Computed values

crystal & symmetry & case & theory & remark & result \\
\hline
Cu$_{2}$NiSnO$_{4}$ & P2/m & at a temperature of 600 K & r2SCAN+U & - & κ$_{L}$ 9.2 W/(m·K); lattice thermal conductivity without isotope scattering 9.3 W/(m·K); phonon thermal conductivity for a grain size of 100 nm 5.2 W/(m·K); lattice contribution to the thermal diffusivity 2.9 mm²/s; volumetric specific heat at constant volume 3.18 MJ/(m³ K); C$_{v}$-weighted anharmonic phonon linewidth as % of frequency 3.0 \\
Al$_{2}$Se$_{3}$ & Imm2 & at a temperature of 300 K & r2SCAN+rVV10 & - & median group velocity of heat-carrying phonons along the direction of highest thermal conductivity 1.8 km s⁻¹; median relaxation time of heat-carrying phonons along the highest-κ direction 18 ps \\
CaSF & Cmce & at 300 K & r2SCAN & - & Λ$_{median}$ of heat-carrying phonons 9.0 nm; median group speed of heat-conducting phonon modes 3.2 km s⁻¹; median lifetime of heat-carrying phonons 2.6 ps \\
Cs$_{3}$CdH$_{5}$ & I4/mcm & - & r2SCAN & - & static k value 8.4 \\
Co$_{2}$PdNb$_{4}$Se$_{12}$ & C2/m & - & HSE06 with spin–orbit coupling & - & intrinsic charge-carrier density (n$_{i}$, 300 K) 6.7e+19 per cm³; intrinsic charge-carrier density (n$_{i}$, 600 K) 1.2e+20 per cm³; intrinsic charge-carrier density (n$_{i}$, 900 K) 1.9e+20 per cm³ \\
Rb$_{2}$NbF$_{6}$ & P$\bar{3}$m1 & - & r2SCAN and HSE06 & - & ion-clamped dielectric constant 2.18; ε$_{ion}$ 4.92; optical refractive index 1.48; birefringence 0.016; optical reflectivity at photon energies below E$_{g}$ 0.037; electronic polarizability 10.2 Å³ per formula unit \\
In$_{6}$AsO$_{12}$ & R$\bar{3}$ & - & r2SCAN & - & first moment of the normalized phonon density of states 326 cm⁻¹; first-moment Debye temperature 626 K; widest gap in the phonon density of states 7 cm⁻¹; energy of zero-point lattice vibrations 60.7 meV atom⁻¹; constant-volume specific heat (Cv, 298 K) 0.393 J/(g K) \\
SrMgSi & Pnma & holes & r2SCAN with spin–orbit coupling & The undoped crystal's own electrons and holes change the coefficient by 10 μV/K or more up to 10¹⁸ per cm³ at 300 K, up to 10¹⁹ at 600 K and up to 10²⁰ at 900 K, and the second set's often at heavier doping and lower temperature too. Those values, of which some even have their sign reversed, hang on the gap, and on giving electrons and holes the same relaxation time. r2SCAN usually makes a gap too narrow. HSE06 gives these bands a gap of 0.35 eV & Seebeck coefficient α for a doping density of 1e+18/cm³ at 900 K -46 μV K⁻¹; Seebeck coefficient α for a doping density of 1e+19/cm³ at 900 K 13 μV K⁻¹; Seebeck coefficient α for a doping density of 1e+20/cm³ at 900 K 212 μV K⁻¹; Seebeck coefficient α for a doping density of 1e+21/cm³ at 900 K 97 μV K⁻¹ \\